vanadium gold aluminum carbide (V2Au6AlC) in P2/m / r²SCAN / heat of formation: -0.26 eV per atom